DFT results

Q: What does PBE+D3(BJ) give for the (110) surface of ZnTe (space group F-43m) (10.9 Å film)?
A: The E_vac − E_CBM is 3.41 eV.
In the lab, ZnTe (zincblende, F-43m) shows an electron affinity of 3.53 eV (300 K).

Q: What does r2SCAN meta-GGA give for the (100) surface of In2BAs3 (space group Imm2) (7.8 Å film)?
A: The E_vac − E_CBM is 4.21 eV.

Task: estimate the DFT (PBEsol) result for a (010)-oriented surface of ordered Hf0.5Zr0.5O2 (space group #59) (3.6 Å film).
Answer: E_vac − E_CBM 2.52 eV

Task: estimate the HSE06@PBE result for a (100)-oriented surface of HgK2O2 (space group #139) (7.8 Å film).
Answer: E_vac − E_CBM 1.35 eV